compound	space group	functional	cell volume per atom [Å^3/atom]
Nb$_{3}$Ni$_{8}$Pd	#139	DFT-r2SCAN	12.4